Calculations on O3-VLiO₂ with r2SCANh yield a net magnetic moment μ of 0.00 μB per atom.
Calculations on In₄Pd₄Li₃ in Cmmm, #65 with the learned potential PET-MAD, at its own relaxed structure and not DFT's yield an equilibrium volume predicted by a machine-learned interatomic potential of 17.78 Å3/atom, an E_form (relaxed and evaluated with an ML potential) of -0.502 eV atom⁻¹ and an energy above hull after MLIP-only relaxation of 76 meV/atom.